Simulation summary

Formula & Space group & Method & Remark & Density of electronic states g(E) within roughly 0.4 eV on either side of the Fermi level [states/eV per atom] \\
\hline
Ru$_{3}$CoSi$_{8}$ & Pm$\bar{3}$m, no. 221 & DFT-PBE & - & 0.539 \\
MnZn4 & Im-3m & DFT-PBE & not the ground state; doubtful & 0.752 \\